S for Si in plane 3 (site 1, with 4 Si as neighbours) at a contact of amorphous Ti0.50Si0.50 on Si, wide sample 7 | PET-MAD (a learned potential, unrelaxed) | segregation energy ΔE_seg vs. bulk -0.789 eV
Cu Σ3(112) GB + V_Cu (loose site) | PET-MAD (a learned potential) | segregation energy per point defect -1.01 eV | excess volume ΔV/A 0.211 Å
a (10-11) grain boundary in Ru with C in hole 1 and C for its tight atom | PET-MAD (a learned potential) | segregation energy per point defect -0.224 eV | GB energy -0.147 J/m² | excess volume ΔV/A 0.962 Å
oxygen-decorated Σ11(113) boundary in copper (interstitial site no. 1, supercell of 3 base cells) | DFT (r2SCAN) | segregation energy per point defect -0.732 eV | GB energy -0.0123 J/m² | excess volume ΔV/A 0.331 Å | specific resistance 0.3714 fΩ m²
zirconium (0001) surface with adsorbed O atoms | the mean of r2SCAN and BEEF-vdW (remark: may be unconverged) | adsorption-induced work-function shift ΔΦ at θ = 1/4 ML -0.17 eV
Ga dopant occupying the Ge position at site 1, next to 1 Ti and 4 Ge, within amorphous Ti0.33(Si,Ge)0.67 in contact with Si0.5Ge0.5 (sample 2) | PET-MAD (a learned potential, unrelaxed) | segregation energy ΔE_seg vs. bulk -0.177 eV
fluorine jump across the O–Si(IV)–O unit at site 31 (Si–O–Si angles of 120° and 120°) in model E of amorphous SiO2 with total charge -1 | HSE06 (VASP, on relaxed structures) | energy difference for the hop (final minus initial) -0.307 eV | migration barrier 1.85 eV
in-film In-on-Si substitution with 3 Ti and 3 Si neighbours at the a-Ti0.50Si0.50-on-Si contact (site 1, wide sample 5) | HSE06 (VASP, unrelaxed) | segregation energy ΔE_seg vs. bulk -0.964 eV | change in n-type Schottky barrier height 0.0418 eV
Si migration along O-Si⁴⁺-O at the Si(110)/SiO2 interface (model A, around site 8, Si-O-Si angles 129° and 153°) | hybrid DFT (HSE06) | energy of formation relative to the atom in the silicon crystal 3.75 eV | energy difference for the hop (final minus initial) 0.0425 eV | migration barrier 0.687 eV
In dopant occupying Si site 4 in plane 1 of an amorphous Mo0.33Si0.67 contact to Si (1 Mo and 3 Si nearest neighbors, sample 3) | PET-MAD (a learned potential, unrelaxed) | segregation energy ΔE_seg vs. bulk -0.63 eV
elementary Ge diffusion step along the Si⁰–C–O linkage (substitutional C at the Si²⁺ position) at the interface between (001)-oriented silicon and SiO2, strained by +4.0% (structural model B, entry 12, with Si–Si of 2.34 Å and Si–O–Si of 138°) | r2SCAN (VASP, relaxed, mesh: 4, spin orbit: False) | energy of formation relative to the atom in the silicon crystal 2.75 eV | energy difference for the hop (final minus initial) -2.95 eV
substitutional B on Si site 1 of plane 3, with 4 Si nearest neighbors, in wide sample 1 of an amorphous Ti0.50Si0.50 contact to Si | HSE06 (our DFT code, unrelaxed) | segregation energy ΔE_seg vs. bulk -1.16 eV | change in n-type Schottky barrier height 0.212 eV
selenium dopant replacing silicon at site 2 of atomic plane 2 (coordinated by 4 Si) at the interface between silicon and amorphous Ni0.50Si0.50, sample 4 | a tunnelling model on r2SCAN (our DFT code, on VASP's structure) | common logarithm of the specific contact resistance ρc in Ω·cm² -9.33
S hopping along Si⁰-Si²⁺-CH2(for O) at a Si(110)/SiO2 interface, model H (entry 20: Si-Si 2.40 Å, Si-O-Si 129°) at +3.0% strain | HSE06 (CP2K, on a learned potential's structure) | energy difference for the hop (final minus initial) 1.19 eV | migration barrier 4.28 eV
O hopping along Si²⁺-NH(for O)-Si²⁺ at a Si(001)/SiO2 interface, model A (across 10: Si-O-Si 139°) at +2.5% strain | PET-MAD (a learned potential) | energy of formation relative to the atom in the silicon crystal 2.56 eV | migration barrier 0.0571 eV
a (10-13) grain boundary in Ru with S for its roomy atom | r2SCAN (our DFT code, on a learned potential's structure) | specific resistance 0.5989 fΩ m²
S hopping along Si⁴⁺-O-S(for Si⁴⁺) in amorphous SiO2, model A (across 31: Si-O-Si 142°) | PET-MAD (a learned potential) | energy of formation relative to the atom in the silicon crystal 1.87 eV | energy difference for the hop (final minus initial) -1.27 eV
S in a void of the film (site 3, with 1 Ti, 3 Ge and 2 Si as neighbours) at a contact of amorphous Ti0.50(Si,Ge)0.50 on Si0.5Ge0.5, sample 4 | PET-MAD (a learned potential, unrelaxed) | segregation energy ΔE_seg vs. bulk 1.75 eV
Σ19(116) grain boundary in W with B at interstitial site 2 | DFT (r2SCAN) | segregation energy per point defect -3.92 eV | GB energy 0.728 J/m² | excess volume ΔV/A 0.416 Å | specific resistance 1.215 fΩ m²
O* on the Ni monolayer of Ni/Cu/Fe(110) with -4.9% applied strain | r2SCAN (our DFT code) (remark: may be unconverged) | adsorption-induced work-function shift ΔΦ at θ = 1/4 ML 0.22 eV
selenium dopant replacing silicon at site 1 of atomic plane 4 (coordinated by 4 Si) at the interface between silicon and amorphous Ti0.33Si0.67, sample 1 | PET-MAD (a learned potential, unrelaxed) | segregation energy ΔE_seg vs. bulk -0.157 eV
As migration along the O–Si⁴⁺–O path at a thick Si(001)/SiO2 interface under +4.0% strain (model F, around site 27, Si–O–Si angles 159° and 179°) | hybrid DFT (HSE06) | energy of formation relative to the atom in the silicon crystal 3.18 eV | energy difference for the hop (final minus initial) -1.29 eV
O/Pd(111) (ε = +1%) | BEEF-vdW (VASP, free layers: 2, k points: 12, layers: 6) | O adsorption energy at 1/4 ML coverage -1.15 eV | differential O adsorption energy from 1/4 to 1/2 ML -0.573 eV | adsorption energy of oxygen on increasing the coverage from 1/2 to 1 ML 0.589 eV | adsorption-induced work-function shift ΔΦ at θ = 1/4 ML 0.60 eV | ν⊥(O) at 1/4 ML 410 cm⁻¹
O2 on a Nb(110)-supported Pt monolayer at +3.3% strain with no preadsorbed species | PET-MAD (a learned potential) | activation energy for O2 dissociation 0.00 eV | energy of dissociative adsorption of O2 -3.54 eV
tin dopant replacing silicon at site 1 of atomic plane 4 (coordinated by 4 Si) at the interface between silicon and amorphous Mo0.33Si0.67, sample 2 | r2SCAN (VASP, relaxed) | segregation energy ΔE_seg vs. bulk -0.0577 eV | change in n-type Schottky barrier height -0.137 eV | dopant-induced volume change ΔV 9.37 Å3
Al hopping along Ge(for Si³⁺)-O-Si⁴⁺ at a Si(111)/SiO2 interface, model A (across 40: Si-O-Si 159°) | HSE06 (CP2K, on relaxed structures) | energy difference for the hop (final minus initial) 0.990 eV | migration barrier 1.46 eV
a Σ11(113) grain boundary in Ir with N in hole 1, in a 2-fold cell | r2SCAN (VASP, on a learned potential's structure, coarse mesh) | segregation energy per point defect 0.311 eV | GB energy 0.83 J/m²
Σ5 twist (100) grain boundary in Co, second form, with B in hole 1 and S in hole 2 and B for its roomy atom | PET-OMATPES (a learned potential) | segregation energy per point defect -1.64 eV | GB energy -0.938 J/m² | excess volume ΔV/A 0.989 Å
interstitial P in the amorphous film of an a-Ti0.50Si0.50/Si contact (site 2, 1 Ti and 4 Si neighbors, sample 1) | r2SCAN (VASP, relaxed) | segregation energy ΔE_seg vs. bulk -0.538 eV | change in n-type Schottky barrier height 0.116 eV | dopant-induced volume change ΔV 9.98 Å3
Σ5 twist (100) grain boundary in Cu with S in hole 1 and S for its roomy atom | PET-MAD (a learned potential) | segregation energy per point defect -0.438 eV | GB energy 0.381 J/m² | excess volume ΔV/A 1.26 Å
Si hopping along Si³⁺-O-C(for Si³⁺) at a Si(110)/SiO2 interface, model A (across 17: Si-O-Si 143°) | PET-MAD (a learned potential) | energy difference for the hop (final minus initial) -1.57 eV | migration barrier 0.114 eV
S hopping along Sn(for Si¹⁺)-Se(for O)-Ge(for Si⁴⁺) at a Si(111)/SiO2 interface, model C (across 20: Si-O-Si 135°) | hybrid DFT (HSE06) | energy difference for the hop (final minus initial) -0.134 eV | migration barrier 0.255 eV